DFT results

1. product complex of the gas-phase protolysis InCp + PH3 → In(PH2) + CpH, S = 0: ωB97X-D3(BJ) r(In–C) of the scissile bond 3.12 Å, indium-carbon bond order from Mayer analysis for the bond that the reaction breaks 0.26, r(H–P) of the scissile bond 5.36 Å, hydrogen-phosphorus bond order from Mayer analysis for the bond that the reaction breaks 0.00, distance between the In and P atoms that become bonded in the reaction 2.60 Å, In-P Mayer bond order (bond formed by the reaction) 0.88